Simulation summary

When fcc Pd(110) with a cubic La2O3(110) overlayer is calculated with r²SCAN+rVV10 (remark: an idealized interface; this method failed its lab check), the inverse interface capacitance with frozen ions is -0.8 m²/F and the added equivalent oxide thickness with frozen ions is -0.3 Å.
When P41212 SiO2(001) on Im-3m Ta(100) is calculated with r²SCAN+rVV10 (remark: an idealized interface; this method failed its lab check), the inverse interface capacitance with frozen ions is -1.7 m²/F and the added equivalent oxide thickness with frozen ions is -0.6 Å.
We ran r²SCAN+rVV10 on P3221 SiO2(10-10) on Fm-3m NiSi2(110) (remark: an idealized interface; this method failed its lab check) and found that its inverse interface capacitance with frozen ions is -1.7 m²/F and its added equivalent oxide thickness with frozen ions is -0.6 Å.
We ran r²SCAN+rVV10 on C2/m Al2O3(100) on Im-3m Ta(110) (remark: an idealized interface; this method failed its lab check) and found that its inverse interface capacitance with frozen ions is -1.0 m²/F and its added equivalent oxide thickness with frozen ions is -0.3 Å.
We ran r²SCAN+rVV10 on P-3m1 La2O3(0001) on Fm-3m Al(100) (remark: an idealized interface; this method failed its lab check) and found that its inverse interface capacitance with frozen ions is -1.3 m²/F and its added equivalent oxide thickness with frozen ions is -0.4 Å.
When Si(111) with an amorphous SiO2 overlayer, slab 1 of 3 is calculated with r²SCAN+rVV10 (remark: an idealized interface; not checked against measurements), the inverse interface capacitance with frozen ions is 5.0 m²/F and the added equivalent oxide thickness with frozen ions is 1.7 Å.
We ran r²SCAN+rVV10 on Pmc21 AlGaN2(100) on P63mc MoN(11-20) (remark: an idealized interface; this method failed its lab check) and found that its inverse interface capacitance with frozen ions is 0.2 m²/F and its added equivalent oxide thickness with frozen ions is 0.1 Å.
When P42/mnm MgF2(100) on I4/mmm WSi2(001) is calculated with r²SCAN+rVV10 (remark: an idealized interface; this method failed its lab check), the inverse interface capacitance with frozen ions is 1.9 m²/F and the added equivalent oxide thickness with frozen ions is 0.6 Å.
When P41212 SiO2(101) on graphene is calculated with r²SCAN+rVV10 (remark: an idealized interface; this method failed its lab check), the inverse interface capacitance with frozen ions is 2.2 m²/F and the added equivalent oxide thickness with frozen ions is 0.7 Å.
We ran r²SCAN+rVV10 on cubic Fe(111) with a cubic SrF2(111) overlayer (remark: an idealized interface; this method failed its lab check) and found that its inverse interface capacitance with frozen ions is -0.9 m²/F and its added equivalent oxide thickness with frozen ions is -0.3 Å.
When cubic NiAl(110) with an orthorhombic PbZrO3(001) (distorted by relaxation) overlayer is calculated with r²SCAN+rVV10 (remark: an idealized interface; this method failed its lab check), the inverse interface capacitance with frozen ions is -0.7 m²/F and the added equivalent oxide thickness with frozen ions is -0.2 Å.
We ran r²SCAN+rVV10 on cubic TaN(100) with a tetragonal HfO2(001) (distorted by relaxation) overlayer (remark: carriers leaked into the film; an idealized interface; this method failed its lab check) and found that its inverse interface capacitance with frozen ions is -0.3 m²/F and its added equivalent oxide thickness with frozen ions is -0.1 Å.
We ran r²SCAN+rVV10 on P4/nmm LaOCl(001) on P63mc MoN(10-10) (remark: an idealized interface; this method failed its lab check) and found that its inverse interface capacitance with frozen ions is 0.2 m²/F and its added equivalent oxide thickness with frozen ions is 0.1 Å.
When Fm-3m SrF2(111) on monolayer HfS2 is calculated with r²SCAN+rVV10 (remark: an idealized interface; this method failed its lab check), the inverse interface capacitance with frozen ions is 9.7 m²/F and the added equivalent oxide thickness with frozen ions is 3.3 Å.
We ran r²SCAN+rVV10 on 1L GaSe with a SiO2(101) [P41212] overlayer (remark: an idealized interface; this method failed its lab check) and found that its inverse interface capacitance with frozen ions is -0.1 m²/F and its added equivalent oxide thickness with frozen ions is 0.0 Å.
When α-W(100) with a SiO2(001) [I-42d] (distorted by relaxation) overlayer is calculated with r²SCAN+rVV10 (remark: carriers leaked into the film; an idealized interface; this method failed its lab check), the inverse interface capacitance with frozen ions is -2.8 m²/F and the added equivalent oxide thickness with frozen ions is -1.0 Å.